Calculations on intermetallic V4Cr3Ru2 (P-3m1) with r2SCAN meta-GGA yield an average V Bader charge of 0.78 e, an average Cr Bader charge of 0.05 e and an average Ru Bader charge of -1.63 e. Calculations on intermetallic Ta6RuRh5 (Immm) with r2SCAN meta-GGA yield an average Ta Bader charge of 1.10 e, an average Ru Bader charge of -1.06 e and an average Rh Bader charge of -1.10 e. With r²SCAN+rVV10, we obtain for lanthanum carbide (LaC) (C2/m) an average La Bader charge of 1.19 e and an average C Bader charge of -1.19 e. Calculations on yttrium manganese silicide (YMnSi2) (P21/m) with r2SCAN meta-GGA yield an average Y Bader charge of 1.63 e, an average Mn Bader charge of 0.17 e and an average Si Bader charge of -0.90 e. With r2SCAN meta-GGA, we obtain for La2Pt6Al (P-3m1) an average La Bader charge of 1.66 e, an average Pt Bader charge of -0.90 e and an average Al Bader charge of 2.10 e. Calculations on magnesium cadmium oxide (MgCd7O8) (P3m1) with r2SCAN meta-GGA yield an average Mg Bader charge of 1.74 e, an average Cd Bader charge of 1.21 e and an average O Bader charge of -1.27 e. With r2SCAN meta-GGA, we obtain for Pd6Ga2Sb (P-62m) an average Pd Bader charge of -0.30 e, an average Ga Bader charge of 0.60 e and an average Sb Bader charge of 0.61 e. Calculations on BaHgGeS4 (Ama2) with r²SCAN+rVV10 yield an average Ba Bader charge of 1.54 e, an average Hg Bader charge of 0.60 e, an average Ge Bader charge of 1.44 e and an average S Bader charge of -0.90 e. Calculations on Ba2BiInS5 (Cmc21) with r²SCAN+rVV10 yield an average Ba Bader charge of 1.50 e, an average Bi Bader charge of 1.33 e, an average In Bader charge of 1.29 e and an average S Bader charge of -1.12 e. With r2SCAN meta-GGA, we obtain for Y5PtAu2 (Pbam) an average Y Bader charge of 1.55 e, an average Pt Bader charge of -2.93 e and an average Au Bader charge of -2.42 e. Calculations on cerium niobium tungsten nitride (Ce2NbWN6) (P21/c) with r2SCAN meta-GGA yield an average Ce Bader charge of 2.09 e, an average Nb Bader charge of 2.42 e, an average W Bader charge of 2.56 e and an average N Bader charge of -1.53 e. Calculations on intermetallic La2Ru2Cu (C2/c) with r2SCAN meta-GGA yield an average La Bader charge of 1.22 e, an average Ru Bader charge of -1.00 e and an average Cu Bader charge of -0.43 e.